We ran revPBE on a two-dimensional crystal of CdGeO₄Sn₂ (lattice parameters set to Sn₂GeZnO₄ values) (remark: doubtful) and found that its conduction band minimum below the vacuum level is 2.95 eV.

We ran WC on S₃SeTaW in P3m1, No. 156 and found that its near-Fermi-level density of states (DOS, window half-width ≈ 0.2 eV) is 0.433 states/eV per atom.

We ran DFT (LDA) on nickel (Ni) (Fmmm input geometry) and found that its elastic stiffness c12 is 212.1 GPa, its elastic stiffness c44 is 156.8 GPa, its largest on-site spin moment is 0.652 μ_B, its structural energy difference ΔE relative to the fcc phase is 0.00 meV atom⁻¹, its Poisson's ratio from the Hill-averaged bulk and shear moduli is 0.308 and its vL (polycrystal) is 6.520 km/s. Experiment gives it a C12 of 152 GPa (fcc, single crystal), a C44 of 125 GPa (single crystal, 300 K), an ordered moment of 0.6 μB (fcc, for Ni, 0 K, neutron diffraction), a Poisson's ratio of 0.31 (fcc) and a longitudinal speed of sound of 5.6 km/s (approximate).

We ran GFN1-xTB (tight binding) on NSn₆ in P3̄1c, No. 163 (remark: without LO-TO splitting) and found that its highest-frequency Γ mode without LO–TO splitting is 412 1/cm.

When C₃GePb₃Sn in Pm, No. 6 ((100)-plane biaxial strain: +2%) is calculated with MACE-MPA-0 (machine-learned potential), the volume per atom is 21.7 A^3/atom.

We ran DFT-r2SCAN on NbRu₄TaTi₂ in P4/mmm, No. 123 (-2% [110] uniaxial strain) and found that its near-Fermi-level density of states (DOS, window half-width ≈ 0.2 eV) is 0.769 states/eV per atom, its strain energy Es is 5.167 meV atom⁻¹ and its uniaxial stress (tension positive) is -5.475 GPa.

We ran DFT-PBE on Se₄SiZr in P4̄m2, No. 115 and found that its near-Fermi-level density of states (DOS, window half-width ≈ 0.2 eV) is 0.177 states/eV per atom.

When NbNi₉TaTi in P4mm, No. 99 is calculated with DFT-PBE, the near-Fermi-level density of states (DOS, window half-width ≈ 0.4 eV) is 0.940 states/eV per atom.